1. monoclinic TiNbC in Cm: DFT-PBEsol (remark: doubtful: the cell and its end members may not have kept one structure) E<sub>mix</sub> (ref. Nb<sub>2</sub>C and Ti<sub>2</sub>C, both P-3m1) -4.222 meV atom⁻¹
2. trigonal TiNb<sub>5</sub>C<sub>3</sub> in P31m: DFT-PBEsol (remark: doubtful: the cell and its end members may not have kept one structure) E<sub>mix</sub> (ref. Nb<sub>2</sub>C and Ti<sub>2</sub>C, both P-3m1) -5.237 meV atom⁻¹